Calculated properties

Compound & Symmetry & System & Theory & Remark & Static k value & measured \\
\hline
cesium calcium chloride & P4/mbm, No. 127 & - & r2SCAN meta-GGA & doubtful & 8.9 & - \\
Be$_2$Cd$_2$MgTe$_5$ & I-4m2, No. 119 & - & r2SCAN meta-GGA & - & 9.4 & - \\
AuMgRbTe$_2$ & Cmme, No. 67 & - & r2SCAN meta-GGA & - & 10.8 & - \\
Cd$_2$CaCs$_2$Te$_4$ & C2/m, No. 12 & - & r²SCAN+D3(BJ)-ATM & - & 10.2 & - \\
PdRb$_2$F$_2$Cl$_2$ & Pmm2, No. 25 & - & GGA-PBEsol & - & 5.4 & - \\
ReLi$_3$O$_4$ & I-42m, No. 121 & - & GGA-PBEsol & doubtful & 13.6 & - \\
SnIrTiLi & F-43m, No. 216 & - & r2SCAN meta-GGA & - & 30.7 & - \\
LiNaSe & F-43m, No. 216 & - & GGA-PBEsol & - & 8.2 & - \\
Mg$_2$CdS$_2$Se & Cmc2$_1$, No. 36 & - & GGA-PBEsol & - & 7.8 & - \\
zinc-blende BeSe & F-43m & at 10 GPa & r2SCAN meta-GGA & - & 7.0 & - \\
SnMgP$_2$ & I-42d, No. 122 & uniaxial strain ∥ [110]: +3.6% & r²SCAN+D3(BJ)-ATM & - & 10.7 & - \\
B$_2$PAs & P-4m2, No. 115 & - & SOGGA11 & doubtful & 10.2 & - \\
MgCdS$_2$ & Pmn2$_1$, No. 31 & uniaxial strain ∥ [001]: +1.2% & r2SCAN meta-GGA & - & 7.5 & - \\
RbCsTe & P4/nmm, No. 129 & - & GGA-PBEsol & - & 6.1 & - \\
lead zirconate & P2$_1$/m, No. 11 & - & r2SCAN meta-GGA & - & 34.9 & PbZrO3 (Pbam): static permittivity = 110 \\
niobium pentoxide & C2/m, No. 12 & uniaxial strain ∥ [100]: +0.8% & r2SCAN meta-GGA & - & 38.8 & unstrained Nb2O5 (amorphous): static permittivity = 40 \\
GaAl$_3$O$_6$ & Pc, No. 7 & uniaxial strain ∥ [010]: -2% & r2SCAN meta-GGA & - & 13.0 & - \\
ilmenite-type zinc metatitanate & R-3, No. 148 & -1.2% biaxial strain parallel to (0001) & SG4 & - & 24.0 & unstrained ZnTiO3 (R-3): static permittivity = 20 (at 1 MHz) \\
Al$_2$GeO$_5$ & Cmcm, No. 63 & - & r²SCAN+D3(BJ) & - & 11.4 & - \\
Be$_4$CdS$_2$Se$_3$ & Imm2, No. 44 & uniaxial strain ∥ [010]: +3% & GGA-PBEsol & - & 9.0 & - \\
Tl2O6BrCl & R3m & - & r2SCAN meta-GGA & - & 16.8 & - \\
BaPdF6 & Fm-3m & - & GGA-PBEsol & - & 4.7 & - \\
Lu2Sn2O7 & Fd-3m & - & GGA-PBEsol & - & 21.7 & - \\
Sr2Mg2SeS3 & Pmm2 & - & GGA-PBEsol & - & 15.0 & - \\